{"compound": "amorphous HfO2 with 6.7 OH per nm²", "system": "Cl atom (in Cl2Hf; bonded to Hf, and to Hf of the surface) of the adsorbed product of the step O-H* + O-HfCl3* → (O)2HfCl2* + HCl (earlier: HfCl4 binds at O-H and loses Cl as HCl), coverage 0.84 per nm²", "method": "r2SCAN on r2SCAN+rVV10 geometries", "remark": "one small patch, and a learned potential made the glass; the product may have lower forms", "Bader charge of Cl (ground state) [e]": -0.70, "Bader charge of Cl (with the core hole, counting its charge) [e]": 0.04, "adsorbate's gain of Bader electrons with the core hole (which overstates the charge transfer)": 0.25}
{"compound": "tetragonal (P42/nmc) Hf0.5Zr0.5O2 co-doped with Gd on 6.25% and Si on 3.12% of the cation sites, with compensating vacancies on 1.56% of the O sites", "system": "stress-free, Zr15Hf14Gd2SiO63 SQS supercell, one configuration", "method": "DFT (LDA)", "remark": "not checked against measurements", "mean optical permittivity": 5.27}
{"compound": "amorphous Zr2Al2O7", "system": "one H2 molecule, at one cell's lowest site, centred 2.08 Å from the nearest atom of the undisturbed glass, closest contact H to O 1.94 Å, at rest", "method": "r2SCAN+rVV10", "remark": "a learned potential made the glass; for the intact gas, which may also react with the glass", "Bader charge of the molecule [e]": -0.03, "bond length in the molecule [Å]": 0.763, "largest displacement of an atom of the glass [Å]": 0.22, "strain energy of the glass [eV]": 0.12}
{"compound": "hexagonal gallium nitride", "system": "substitutional lithium impurity at the gallium site next to a substitutional indium impurity at the gallium site, charge 0, spin 1, about C1 symmetry, nucleus: In with 4 N at 2.09 to 2.12 Å, part of the defect, 3.81 Å from the atom with the most spin", "method": "hybrid DFT (HSE06)", "remark": "the isotropic part lacks core polarization", "isotropic ¹¹⁵In hyperfine coupling a [MHz]": -14.4, "axial ¹¹⁵In hyperfine coupling b (A∥ = a + 2b) [MHz]": 1.90}